Simulation summary

crystal	symmetry	functional	ΔH_f [eV/atom]
Nd2CuO4	I4/mmm	r2SCAN	-2.8
MgCd3SeTe3	Amm2	r2SCAN	-0.7